Simulation summary

According to DFT (r2SCAN), ordered Hf₀.₅Ti₁.₅CoAu [No. 8] has an average distance from Hf to its 6 nearest neighbors of 2.689 Å and an average distance from Ti to its 6 nearest neighbors of 2.670 Å.
At the r²SCAN+D3(BJ) level, HfSe₈TaTiZr [No. 10] shows an average distance from Hf to its 6 nearest neighbors of 2.645 Å and an average distance from Zr to its 6 nearest neighbors of 2.662 Å.
At the DFT (r2SCAN) level, the magnesium hafnium zirconium nitride MgHfZr₃N₅ [No. 8] shows an average distance from Hf to its 6 nearest neighbors of 2.248 Å and an average distance from Zr to its 6 nearest neighbors of 2.278 Å.
At the DFT (r2SCAN) level, the scandium hafnium titanium nitride Sc₃Hf₂Ti₃N₈ [No. 12] shows an average distance from Hf to its 6 nearest neighbors of 2.193 Å and an average distance from Ti to its 6 nearest neighbors of 2.195 Å.
At the DFT (r2SCAN) level, LaY3Hf2Zr2O14 [C2/m] shows an average distance from Hf to its 6 nearest neighbors of 2.064 Å and an average distance from Zr to its 6 nearest neighbors of 2.088 Å.